Calculated properties

Within r2SCAN+U+rVV10, Mn$_{2}$O$_{3}$ in C2/c, monoclinic is found to have a crystallographic density D$_{x}$ of 5.11 g/cm3 and an energy above the convex hull of competing phases of 32 meV/atom. Experiment gives Mn2O3 (phase not stated) a density of 4.89 g/cm³ (298 K).
Within GGA-PBE, RbZnSb in P-6m2 is found to have a crystallographic density D$_{x}$ of 4.33 g/cm3 and an atomization energy per atom of 1.92 eV/atom.
Within r2SCAN+U+rVV10, CrMnI$_{4}$ in P2$_{1}$2$_{1}$2, orthorhombic is found to have a crystallographic density D$_{x}$ of 5.05 g/cm3.
Within r²SCAN, LuVGe in I4/mmm is found to have a crystallographic density D$_{x}$ of 8.60 g/cm3, an atomization energy per atom of 4.97 eV/atom and a DOS at E$_{F}$ of 0.317 per eV per atom.
Within GGA-PBE, Mg$_{3}$Y$_{5}$ in P4/mmm, tetragonal is found to have a crystallographic density D$_{x}$ of 3.72 g/cm3, an atomization energy per atom of 3.25 eV/atom and a DOS at E$_{F}$ of 1.44 per eV per atom.
CuKCl$_{3}$ in C2/m, monoclinic was studied in r2SCAN+rVV10, where its crystallographic density D$_{x}$ equals 2.59 g/cm3 and its atomization energy per atom equals 3.14 eV/atom. In experiments on CuKCl3 (monoclinic, P21/c), the density is 2.86 g/cm³.
Within r²SCAN, IrCsSe$_{2}$ in R$\bar{3}$m, rhombohedral is found to have a crystallographic density D$_{x}$ of 7.86 g/cm3, an energy above the convex hull of competing phases of 22 meV/atom and an atomization energy per atom of 3.94 eV/atom.
Within r2SCAN+D4, N$_{2}$S$_{3}$As$_{2}$F$_{12}$ in P1, triclinic is found to have a crystallographic density D$_{x}$ of 3.11 g/cm3.